First-principles data

Formula	Space group	Functional	Result
Ti3Nb3Pt2	R32	r2SCAN meta-GGA	density 10.21 g/cm³; mean distance to the nearest neighbour 2.617 Å; lattice constant a 7.197 Å; lattice constant c 8.838 Å; mean distance from Ti to its 14 nearest neighbours 2.955 Å
Nb3CoSb	P21/m	r2SCAN meta-GGA	density 8.564 g/cm³; mean distance to the nearest neighbour 2.526 Å; lattice constant a 7.141 Å; lattice constant b 3.667 Å; lattice constant c 7.423 Å; β of the conventional cell 113.6 °
Pt3AgCu4	Pmm2	r2SCAN meta-GGA	density 14.28 g/cm³; mean distance to the nearest neighbour 2.571 Å; lattice constant a 2.717 Å; lattice constant b 7.568 Å; lattice constant c 5.358 Å; mean distance from Pt to its 12 nearest neighbours 2.704 Å
Zr3ScCo8Al4	Pm-3m	r2SCAN meta-GGA	density 6.763 g/cm³; mean distance to the nearest neighbour 2.558 Å; lattice constant a 6.041 Å; mean distance from Zr to its 8 nearest neighbours 2.657 Å; mean distance from Sc to its 8 nearest neighbours 2.733 Å
Hf2Fe2Ir4Co3NiGa4	Fmm2	DFT (PBEsol)	density 13.62 g/cm³; mean distance to the nearest neighbour 2.545 Å; lattice constant a 7.956 Å; lattice constant b 7.977 Å; lattice constant c 13.46 Å; mean distance from Co to its 13 nearest neighbours 2.710 Å
CsNaCdO2	C2/c	DFT (PBEsol)	density 5.302 g/cm³; mean distance to the nearest neighbour 2.416 Å; lattice constant a 7.200 Å; lattice constant b 10.34 Å; lattice constant c 6.159 Å; β of the conventional cell 124.8 °
In3La2YGa3	Amm2	r2SCAN meta-GGA	density 6.824 g/cm³; mean distance to the nearest neighbour 2.903 Å; lattice constant a 4.511 Å; lattice constant b 13.02 Å; lattice constant c 7.624 Å; mean distance from Y to its 11 nearest neighbours 3.312 Å
ordered Sr0.5Ca0.5MgAg2	Pmm2	r2SCAN meta-GGA	density 5.160 g/cm³; mean distance to the nearest neighbour 2.906 Å; lattice constant a 4.753 Å; lattice constant b 7.129 Å; lattice constant c 5.772 Å; mean distance from Ag to its 6 nearest neighbours 2.897 Å